Computed values

Within GFN1-xTB (tight binding), a nanosheet of W₃Se₄S₂ is found to have a calculated electronic band gap of 2.1 eV.
a chalcostibite copper antimony disulfide(010) slab (9.6-Å-thick slab) was studied in PW91, where its calculated electronic band gap equals 0.6 eV. Experimentally, CuSbS2 (Pnma) has an optical gap of 1.5 eV (surface oxidised to antimony oxide, optical measurements).